Computed values

PET-OMat run on Nd3AsSe2 [Immm], temperature: 1200 finished: maximum minus minimum axial CTE (300–1200 K, uMLIP MD) = 0.9 ×10⁻⁶ K⁻¹